When a surface N atom (bonded to H and 2 Si; 0.3 Å below the adsorbate-free surface's top heavy atom) beside reacted HfCp(NMe2)3 (split into C11H22HfN3 (on N and Si) and H (on N)) on clean (0001) surface of β-Si3N4 (coverage = 0.67/nm2) is calculated with HSE06 ΔSCF on r²SCAN+rVV10 geometries (remark: its lab check passed, but had no case like this; the surface is metastable, as it has a lower form; other products may be lower), the core-level N 1s binding energy (from the vacuum level of the adsorbate-free surface, calibrated to one measured line) is 404.49 eV and the core-level N 1s binding-energy shift (relative to the substrate's own line) is 1.83 eV. We ran r²SCAN ΔSCF on r²SCAN+rVV10 geometries on an N atom (in C7H12NOZr; bonded to 2 C and Zr, and to Hf of the surface) of the adsorbed product of the step O-Zr(C5H5)(NMe2)2* + H2O → O-Zr(C5H5)(NMe2)(OH)* + HNMe2 (earlier: ZrCp(NMe2)3 binds at O-H and loses NMe2 as HNMe2) on hydroxylated (-111) face of monoclinic-phase HfO2 bearing 2.3 terminal and 2.3 bridging OH groups per square nanometer (coverage = 0.76/nm2) (remark: its lab check passed, but had no case like this; the product may have lower forms) and found that its core-level N 1s binding energy (from the vacuum level of the adsorbate-free surface, calibrated to one measured line) is 403.08 eV.